interstitial O near the interface of amorphous Al2O3 on β-Ga2O3(-201), 3.1 Å into the amorphous Al2O3 from interface 1, bonded to 2 Al + 1 O at charge +2, bonded to 3 Al at charge -2 by HISS (remark: one site in one model; shallow levels aren't counted; its depth differs with its charge) => stable charge state at EF = VBM of β-Ga2O3 2 e, ground-state charge q at the n-type limit (EF = CBM) of β-Ga2O3 -2 e